{"compound": "one Fe atom on an unsupported 1H-MoS2 monolayer in which a single Mo is replaced with Nb", "method": "RPBE on r2SCAN+rVV10 geometries", "remark": "not checked against measurements; the path crosses beside the opening", "Eb for penetration through the sheet, from the landing site [eV]": 2.73}
{"compound": "one Sc atom on a free-standing h-BN monolayer with a four-atom vacancy (one N atom plus its three nearest neighbors removed)", "method": "RPBE on r2SCAN+rVV10 geometries", "remark": "not checked against measurements; leaving the opening costs more", "Eb for penetration through the sheet, from the landing site [eV]": 0.05}
{"compound": "single Pd atom on freestanding pristine monolayer 1T-PtS2", "method": "rev-vdW-DF2 on r2SCAN+rVV10 geometries", "remark": "not checked against measurements", "Eb for penetration through the sheet, from the landing site [eV]": 3.40}
{"compound": "one yttrium atom on free-standing monolayer 1H-MoS2 with a vacancy of one molybdenum and all its six sulfur neighbours", "method": "RPBE on r2SCAN+rVV10 geometries", "remark": "not checked against measurements; the empty opening is metastable; leaving the opening costs more", "Eb for penetration through the sheet, from the landing site [eV]": 0.74}
{"compound": "Pt adatom on freestanding h-BN monolayer with one B vacancy and 3 O substituents on its rim", "method": "HSE06+rVV10 on r2SCAN+rVV10 geometries", "remark": "not checked against measurements", "Eb for penetration through the sheet, from the landing site [eV]": 2.25}
{"compound": "single Cs adatom on a free-standing h-BN monolayer containing a single N vacancy", "method": "HSE06+rVV10 on r2SCAN+rVV10 geometries", "remark": "not checked against measurements; assumes that the spin changes freely", "activation energy for passing through the sheet from above, starting from the landing site [eV]": 10.22, "crossing barrier from the lower face to the upper face, with the landed adatom as initial state [eV]": 10.22}
{"compound": "one Sb adatom on free-standing monolayer 1H-MoS2 with a 21.8° pentagon/heptagon tilt grain boundary (Mo-Mo bonded)", "method": "rev-vdW-DF2 on r2SCAN+rVV10 geometries", "remark": "not checked against measurements; the saddle is unconfirmed", "Eb for penetration through the sheet, from the landing site [eV]": 2.43}
{"compound": "one tungsten atom on free-standing monolayer 1H-MoSe2 with a vacancy of one molybdenum and all its six selenium neighbours", "method": "HSE06+rVV10 on r2SCAN+rVV10 geometries", "remark": "not checked against measurements; the empty opening is metastable; leaving the opening costs more", "Eb for penetration through the sheet, from the landing site [eV]": 1.07, "permeation barrier across the sheet, referenced to the lowest-energy site [eV]": 1.47}
{"compound": "one Sn atom on free-standing monolayer 1H-WS2 with two S vacancies, one in each face and as close as they can be", "method": "RPBE on r2SCAN+rVV10 geometries", "remark": "not checked against measurements", "Eb for penetration through the sheet, from the landing site [eV]": 4.94}
{"compound": "one Ag atom on free-standing single-layer 1H-MoS2 with 2 S vacancies at nearest separation across the two faces, at +6% (tensile) biaxial strain", "method": "rev-vdW-DF2 on r2SCAN+rVV10 geometries", "remark": "not checked against measurements; leaving the opening costs more", "Eb for penetration through the sheet, from the landing site [eV]": 1.30}
{"compound": "one W atom on free-standing monolayer 1H-WS2 with two neighbouring empty S columns", "method": "HSE06+rVV10 on r2SCAN+rVV10 geometries", "remark": "not checked against measurements; leaving the opening costs more", "Eb for penetration through the sheet, from the landing site [eV]": 2.05}
{"compound": "single Zr atom on freestanding pristine monolayer 1T-PtS2", "method": "rev-vdW-DF2 on r2SCAN+rVV10 geometries", "remark": "not checked against measurements; a trap on the path costs more to leave", "Eb for penetration through the sheet, from the landing site [eV]": 0.60}
{"compound": "one Na atom on free-standing nanoporous graphene with a F-terminated one-ring pore (6 C atoms removed, 6 rim atoms each bonded to one F)", "method": "HSE06+rVV10 on r2SCAN+rVV10 geometries", "remark": "not checked against measurements; leaving the opening costs more", "Eb for penetration through the sheet, from the landing site [eV]": 0.23}
{"compound": "Zn single atom on free-standing 1L h-BN with a four-atom vacancy cluster (one N plus three neighbours) terminated by 6 H, one per rim atom", "method": "HSE06+rVV10 on r2SCAN+rVV10 geometries", "remark": "not checked against measurements", "Eb for penetration through the sheet, from the landing site [eV]": 1.73}
{"compound": "one Cl atom on free-standing graphene with a six-atom hole (one ring) whose 6 rim atoms are replaced by N", "method": "HSE06-D3(BJ) on r2SCAN+rVV10 geometries", "remark": "r2SCAN+rVV10 missed the one such barrier measured; partly strain, at r2SCAN+rVV10's lattice constant", "ΔE‡ for passage through the sheet (from the landing site) [eV]": 0.59, "energy of the penetration transition state with respect to the isolated atom [eV]": 0.15, "energy relative to ½ Cl2 (at the transition state for passing through) [eV]": 1.46}
{"compound": "one V atom on free-standing monolayer 1T-SnS2 with one S vacancy in the upper face", "method": "r2SCAN+rVV10", "remark": "not checked against measurements; a trap on the path costs more to leave; from below, a trap on the path costs more to leave; assumes that the spin changes freely", "activation energy for passing through the sheet from above, starting from the landing site [eV]": 0.79, "crossing barrier from the lower face to the upper face, with the landed adatom as initial state [eV]": 1.34}
{"compound": "single Rh atom on free-standing monolayer 1H-WS2 with a V_WS3 vacancy complex (one W and three neighbouring S, cut from the upper face)", "method": "r2SCAN+rVV10", "remark": "not checked against measurements; leaving the opening costs more", "activation energy for passing through the sheet from above, starting from the landing site [eV]": 0.87, "crossing barrier from the lower face to the upper face, with the landed adatom as initial state [eV]": 0.87}
{"compound": "one W atom on free-standing monolayer h-BN with a four-atom hole (one N and its three neighbours) whose 6 rim atoms each carry one H", "method": "rev-vdW-DF2 on r2SCAN+rVV10 geometries", "remark": "not checked against measurements; assumes that the spin changes freely", "Eb for penetration through the sheet, from the landing site [eV]": 0.68}
{"compound": "single Cs atom on freestanding 1H-WSe2 monolayer with one Se vacancy in the top Se layer", "method": "RPBE on r2SCAN+rVV10 geometries", "remark": "not checked against measurements", "activation energy for passing through the sheet from above, starting from the landing site [eV]": 10.67, "crossing barrier from the lower face to the upper face, with the landed adatom as initial state [eV]": 10.27}
{"compound": "one Au atom on free-standing graphene with a single C vacancy, at 4% biaxial tension", "method": "RPBE on r2SCAN+rVV10 geometries", "remark": "not checked against measurements; leaving the opening costs more", "Eb for penetration through the sheet, from the landing site [eV]": 1.53}
{"compound": "one Cu atom on free-standing monolayer 1H-WSe2 with one Se vacancy in the upper face", "method": "rev-vdW-DF2 on r2SCAN+rVV10 geometries", "remark": "not checked against measurements; the path crosses beside the opening", "activation energy for passing through the sheet from above, starting from the landing site [eV]": 3.64, "crossing barrier from the lower face to the upper face, with the landed adatom as initial state [eV]": 1.93}
{"compound": "one lithium atom on an unsupported 1T-HfSe2 monolayer with two selenium vacancies, one on each side, at the closest possible distance", "method": "rev-vdW-DF2 on r2SCAN+rVV10 geometries", "remark": "not checked against measurements; the empty opening is metastable", "Eb for penetration through the sheet, from the landing site [eV]": 0.96}
{"compound": "single Pd atom on freestanding 1H-MoSe2 monolayer with one Se vacancy in the top Se layer", "method": "r2SCAN+rVV10", "remark": "not checked against measurements", "activation energy for passing through the sheet from above, starting from the landing site [eV]": 4.77, "crossing barrier from the lower face to the upper face, with the landed adatom as initial state [eV]": 2.60}
{"compound": "Ru adatom on free-standing monovacancy graphene (one C atom missing)", "method": "rev-vdW-DF2 on r2SCAN+rVV10 geometries", "remark": "not checked against measurements; leaving the opening costs more", "Eb for penetration through the sheet, from the landing site [eV]": 4.01}
{"compound": "one Ru adatom on free-standing monolayer 1H-MoS2 carrying a columnar O double substitution of S", "method": "RPBE on r2SCAN+rVV10 geometries", "remark": "not checked against measurements; assumes that the spin changes freely", "Eb for penetration through the sheet, from the landing site [eV]": 2.79}
{"compound": "one Sb atom on free-standing monolayer 1T-PtSe2 with two Se vacancies, one in each face and as close as they can be", "method": "rev-vdW-DF2 on r2SCAN+rVV10 geometries", "remark": "not checked against measurements; leaving the opening costs more", "Eb for penetration through the sheet, from the landing site [eV]": 1.63}
{"compound": "one Cu atom on free-standing monolayer 1H-MoS2 with two S vacancies, one in each face and as close as they can be", "method": "rev-vdW-DF2 on r2SCAN+rVV10 geometries", "remark": "not checked against measurements", "Eb for penetration through the sheet, from the landing site [eV]": 3.05}
{"compound": "one Bi atom on an unsupported 1H-MoS2 monolayer in which a single Mo is replaced with Re", "method": "HSE06+rVV10 on r2SCAN+rVV10 geometries", "remark": "not checked against measurements; assumes that the spin changes freely", "Eb for penetration through the sheet, from the landing site [eV]": 5.98}
{"compound": "W adatom on a free-standing 1H-NbS2 monolayer with a V_S2 column vacancy (top and bottom S of the same column missing)", "method": "rev-vdW-DF2", "remark": "not checked against measurements", "Eb for penetration through the sheet, from the landing site [eV]": 2.15}
{"compound": "one Mo atom on free-standing monolayer h-BN with a single B vacancy, at 6% biaxial tension", "method": "rev-vdW-DF2 on r2SCAN+rVV10 geometries", "remark": "not checked against measurements; leaving the opening costs more", "Eb for penetration through the sheet, from the landing site [eV]": 0.45}
{"compound": "single Cu atom on a freestanding hexagonal-phase SiO2 bilayer, pristine", "method": "HSE06+rVV10 on r2SCAN+rVV10 geometries", "remark": "not checked against measurements; a trap on the path costs more to leave", "Eb for penetration through the sheet, from the landing site [eV]": 0.26}
{"compound": "one iron atom on an unsupported, defect-free monolayer of 1H-NbS2", "method": "rev-vdW-DF2", "remark": "not checked against measurements; assumes that the spin changes freely", "Eb for penetration through the sheet, from the landing site [eV]": 2.32}